Simulation summary

bare β-Ga2O3(010), reaction HfCl4 → HfCl3* + Cl* (dissociative adsorption), 1.37 nm² cell by r2SCAN+rVV10 -> TS distance between the Hf and O atoms that become bonded 1.99 Å, TS distance between the Cl and Ga atoms that become bonded 2.15 Å, TS bond length of the Hf–Cl bond that is cleaved 3.51 Å, lower bound on ν$_{imag}$ at the transition state 54 cm⁻¹
gas-phase dissociative electron attachment e⁻ + SnH2(OMe) → SnH(OMe) + H⁻ by CCSD(T)//ωB97X-D3(BJ) (remark: not checked against measurements) -> 0 K thermochemical threshold energy 0.73 eV
hydrogenated amorphous silicon carbon nitride (SiCN:H) with 39 at.% H (model composition Si$_{36}$N$_{22}$C$_{28}$H$_{54}$), reaction Si-CH3 + NH3 → Si-NH2 + CH4 of one molecule with one Si-CH3 bond, for one 1.86 Å Si–C bond selected for low transition-state energy, attacked Si coordinated by 2 N and 2 C, leaving C by 3 H and 1 Si, at 110°, 111° and 112° to the breaking bond by r2SCAN+rVV10 (remark: this method missed its lab check on reaction energies; the glass is a bond-switching model) -> free energy change of the reaction at 25 °C with the by-product evolved as gas and every gaseous species at 1 bar -0.66 eV, free energy change of the reaction at 400 °C with the by-product evolved as gas and every gaseous species at 1 bar -0.62 eV, free energy change of the reaction at 900 °C with the by-product evolved as gas and every gaseous species at 1 bar -0.55 eV
bond cleavage in Ti(CH$_{3}$)$_{2}$* to yield Ti(CH$_{3}$)* and CH$_{3}$* on the Si-terminated TiSi(210) slab (bulk cell with b < c < a) by harmonic transition-state theory on optB88-vdW//rev-vdW-DF2 (remark: the same calculation in rev-vdW-DF2 missed its lab check on barriers) -> base-10 logarithm of the forward reaction rate constant in s⁻¹ at 200 °C 0.8, base-10 logarithm of the forward reaction rate constant in s⁻¹ at 300 °C 2.8, base-10 logarithm of the forward reaction rate constant in s⁻¹ at 400 °C 4.2, log10 of the reverse rate coefficient in s⁻¹ per surface site at 300 °C, for unit coverages of the reacting species 11.0
monoclinic (P21/c) HfO2 with Sn on 3.12% of the cation sites, stress-free, one quasi-random Hf31SnO64 cell by DFT (PBEsol) (remark: not checked against measurements) -> ΔE vs. Pca2_1 -58.1 meV per formula unit
hydroxylated α-quartz SiO$_{2}$(0001) with 9.7 geminal silanols per nm², etch step (*O)SiF3 + H2O(g) → *OH + SiF3(OH)(g) (H2O breaking the last Si-O back bond; once the site has reacted with 1 HF), 1.44 nm² surface cell by r2SCAN+rVV10 -> Bader charge of the reacting Si at the TS 3.39 e, Bader charge of the reacting H at the TS 0.64 e
isolated neutral Be–Sr atom pair, minimum-energy electronic state among those found by scalar-relativistic r2SCAN -> energy spacing of the two most stable electronic configurations identified at an interatomic distance of 1.6 Å 0.57 eV, energy spacing of the two most stable electronic configurations identified at an interatomic distance of 1.8 Å 0.57 eV, energy spacing of the two most stable electronic configurations identified at an interatomic distance of 2 Å 0.59 eV, energy spacing of the two most stable electronic configurations identified at an interatomic distance of 2.2 Å 0.03 eV, energy spacing of the two most stable electronic configurations identified at an interatomic distance of 2.4 Å 0.41 eV, energy spacing of the two most stable electronic configurations identified at an interatomic distance of 2.6 Å 0.27 eV
MgCp2 adsorbed on Si(100)-(2×1), with one NH2 and one H on each dimer, and every NH2 on the same side of the row, molecular adsorbate, areal density 0.85 nm⁻² by r2SCAN+rVV10 (remark: not checked against measurements; partly dissociated, with a bond stretched by over 18%) -> adsorption energy (negative if bound) -0.91 eV